DFT results

DFT (r2SCAN) predicts that a neutral Sc vacancy in MgScCo4B4 in P4/mmm (40-atom cell, from the pure elements) has a defect formation energy of 4.4 eV. LDA+U predicts that the (001) surface of NiTi2O5 in Cmcm (4.9 Å film) has a largest on-site spin moment of 1.706 Bohr magnetons. r2SCAN+SOC predicts that tetragonal CsCl<sub>2</sub> (110) in #139 (10.0-Å-thick slab) has a surface energy per unit area of 0.1 J/m². rigid-ion Morse (force field) gives the (001) surface of Sr2SiO4 in Fddd (9.7 Å film) a surface energy per unit area of 0.8 J/m².